First-principles data

1. gallium/AlGaSb2 (110): DFT (r2SCAN) interface energy 0.623 J m⁻²